DFT results

Crystal  Space group  Case  Functional  Calculated band gap Eg [eV]
CdHg3Te4  I-42m  in the MgHg3Te4 lattice  HSE06  0.31